{"formula": "VZr2Hf2S10", "sg": "C2/m", "case": "neutral Hf_{Zr}, supercell size: 30 atoms", "xc": "HSE06+D3(BJ)", "remark": "doubtful: the cells may differ in a second way, such as a distortion that only some of them made, so their differences needn't come from the stated change", "density of states within about 0.4 eV of the Fermi level [states/eV per atom]": 0.018}
{"formula": "RuSc6P2 (10-10)", "sg": "P-62m", "case": "12.4 Å thick layer", "xc": "MGGAC", "calculated band gap [eV]": 0.00}